DFT results

TM predicts that the (10-10) face of B<sub>6</sub>V<sub>2</sub>W (P6/mmm) (4.5-Å-thick slab) (remark: doubtful: it includes the strain energy of another functional's geometry) has a surface energy σ of 3.2 J m⁻².

r2SCAN+D3(BJ) predicts that the (110) face of BeGeSb<sub>2</sub> (I-42d) (6.2-Å-thick slab) has a surface energy σ of 0.9 J m⁻².